First-principles data

With rev-vdW-DF2, we obtain for MoTaSe2Te2 (space group P3m1) a volume per atom of 23.6 Å³ per atom.
Calculations on LuAlO3 (space group R3c) (+1.6% biaxial strain in the (0001) plane) with LDA yield a volume per atom of 9.9 Å³ per atom.
With PBE, we obtain for Cu$_{2}$TaNbO$_{6}$ (space group R3) a calculated E$_{g}$^dir of 0.616 eV.
Calculations on ordered Ta$_{0.4}$Nb$_{0.6}$N (space group Amm2) with WC (remark: doubtful: it includes the strain energy of another functional's geometry) yield a ΔE$_{f}$ of -1.33 eV/atom.
With LDA, we obtain for ordered Sc$_{0.5}$Al$_{0.5}$N (space group R$\bar{3}$m) (remark: doubtful: it includes the strain energy of another functional's geometry) an E$_{rel}$ (reference: R$\bar{3}$m ordering, 25% unlike pairs) of 0.334 meV/atom.
With PBEsol, we obtain for InGaP2 (space group P3m1) (-0.75% biaxial strain in the (10-10) plane) an E$_{strained}$ − E$_{unstrained}$ of 1.064 meV/atom and a half-trace of the in-plane stress tensor (compression negative) of -1.077 GPa.
Calculations on Mg$_{3}$PAs (space group Cmme) (-2.4% uniaxial deformation along [001]) with PBEsol yield a volume per atom of 22.1 Å³ per atom.
Calculations on SrPbTi$_{2}$O$_{6}$ (space group Pmm2) (shear strain of +3% between the [001] and [100] directions) with r²SCAN yield an E$_{strained}$ − E$_{unstrained}$ of 2.597 meV/atom and a tangential stress of 2.284 GPa.
Calculations on ordered Ge$_{0.75}$Si$_{0.25}$ (space group C2/m) (biaxially strained by +1.6% in the (100) plane) with PET-OMAD-S (machine-learned potential) yield a volume per atom of 22.5 Å³ per atom.
With r²SCAN, we obtain for Li2RuAl (space group F-43m) (remark: without LO-TO splitting) a highest optical phonon frequency at Γ of 455 cm-1.
With LDA, we obtain for NbTaRuCo$_{5}$ (space group Pmm2) a calculated electronic band gap of 0.00 eV.
Calculations on BaTaO$_{3}$ (space group Pm$\bar{3}$m) with PBEsol yield a compression modulus of 196 GPa.